Calculated properties

C15H11NOS2 (P-1, No. 2)
functional: r2SCAN+rVV10 shifted to the HSE06 gap
refractive index n for 589 nm light polarised at 44° to the c axis: 1.67
n(589 nm) at 23° from the a axis: 2.03
refractive index at 589 nm in a direction 33° from the b axis: 2.36

CsRuInH6 (P312, No. 149)
functional: r2SCAN shifted to the HSE06 gap
RI at 589 nm (polarization ⊥ c): 2.20
index of refraction along c at a wavelength of 589 nm: 1.96